Calculated properties

Compound & Space group & Functional & Result & experimental value \\
\hline
CsCuF$_4$ & I4/mcm, No. 140 & PBE0 & magnetic moment per atom 0.00 μB per atom & - \\
manganese monoxide & Pca2$_1$, No. 29 & r²SCAN+U & modulus of elasticity in shear 24 GPa; Young's modulus E 67 GPa & MnO (Fm-3m): Young's modulus = 176 GPa (polycrystal, 298 K); MnO (manganosite, Fm-3m): shear modulus = 68.3 GPa (298 K) \\
Na$_3$CdBiO(0 1 0) surface & Cmcm, No. 63 & r²SCAN+rVV10 & surface energy γ 0.48 J m⁻² & - \\
LaMn$_2$SnBi$_5$ & P2$_1$/m, No. 11 & r²SCAN+rVV10 & largest atomic magnetic moment 3.96 Bohr magnetons; saturation magnetic polarisation J$_s$ 0.00 T; absolute spin polarisation at the Fermi level 0.00 %; energy change from FM to the most stable non-FM ordering -67 meV per magnetic atom & - \\